DFT results

D022 NbPd3 (space group I4/mmm) by r2SCAN => ε2^inter(0.5 eV) 12, ε2^inter(0.75 eV) 12, ε2^inter(1 eV) 16, ε2^inter(1.25 eV) 23, ε2^inter(1.5 eV) 29, ε2^inter(2 eV) 28
SrCeCuSe₂S (space group Cmcm) by r²SCAN+rVV10 => distance to the convex hull 3 meV atom⁻¹, atomization energy per atom 4.99 eV/atom, calculated density 5.46 g/cm^3
Y₂PdCu₄Ga₃ (space group P4̄m2) by r2SCAN => ε2^inter(3 eV) 7.0, ε2^inter(5 eV) 7.6
Sr₂CaTaO₆ (space group P2₁/c) by r2SCAN => formation energy from the elements -3.1 eV/atom